compound, symmetry, system, functional, remark, result
rhombohedral CsK3Ac4Cl16, R-3m, -, HSE06, -, formation energy -2.45 eV atom⁻¹
monoclinic Mg2La8In(001), C2/m, 15.2 Å thick film, r²SCAN, -, vacuum work function 2.98 eV
tetragonal TiPtAu(110), I4mm, 9.4 Å thick film, HSE06, -, DOS within ~0.2 eV of E_F 0.367 states/eV per atom
tetragonal ZrTi4Co(110), P4/mmm, 6.3 Å thick film, EAM (force field), -, E_surf 1.50 J m⁻²
monoclinic Mg4Pt2Ga3(110), C2/m, 8.1 Å thick film, HSE06, -, computed VBM–CBM gap 0.00 eV
InSbSe3, -, "lead dopant on an indium site in a sheet, 14.3% Pb doping", HSE06, doubtful, electron affinity χ 5.50 eV
Nb3V2N5, P-6m2, "P substituting for N (next to 3 Nb and 3 V), 1 in 20", HSE06, -, ΔE_sub 2.83 eV
orthorhombic CoAsO4(110), Imma, 4.0 Å thick film, HSE06, -, ionization potential (IP) 8.55 eV
monoclinic In3AlP2Sb2, Pm, "cadmium dopant on an indium site (site 3 of 3), substituted fraction x = 1/12", PBEsol, -, ΔE_sub 0.30 eV
cubic CaLaPdCu, F-43m, -, r²SCAN, -, DOS within ~0.4 eV of E_F 0.615 states/eV per atom
rhombohedral Pb4SnS2Se3, R3m, "bismuth dopant on a selenium site (site 3 of 3), substituted fraction x = 1/12", r²SCAN, -, ΔE_sub 2.06 eV
orthorhombic V3SiC, Cmcm, "phosphorus dopant on a carbon site, substituted fraction x = 1/6", r²SCAN, -, ΔE_sub 1.76 eV